DFT results

Within DFT-r2SCAN, the (110) surface of Zr2FeIn in P4/mmm (4.4 Å film) (remark: doubtful) is found to have a magnetic moment per atom of 0.15 μB per atom.
VMn2Zn in P4/mmm, No. 123 was studied in DFT (LDA) (remark: doubtful), where its magnetic moment per atom equals 0.68 μB per atom.
Within DFT-HSE06, the (10-10) surface of GdCuCd in P-62m (12.8 Å film) is found to have a magnetic moment per atom of 2.68 μB per atom.
HoTiGe in P4/nmm, No. 129 was studied in DFT-PBEsol, where its magnetic moment per atom equals 1.20 μB per atom.
Within DFT-HSE06, Y2RuCo(110) in Fm-3m, No. 225 (film thickness 7.1 Å) is found to have a magnetic moment per atom of 0.41 μB per atom.
A (001) film of Ni2PtF8 (approximately 8 Å thick, indexed in the ordered unit cell, with Br on the outermost F sites) was studied in HISS, where its magnetic moment per atom equals 0.36 μB per atom.
TiMnRhGe(110) in F-43m, No. 216 (film thickness 8.4 Å) was studied in DFT-HSE06 (remark: doubtful), where its magnetic moment per atom equals 0.37 μB per atom.
CrNbCN in R3m, No. 160 was studied in TM, where its magnetic moment per atom equals 0.49 μB per atom.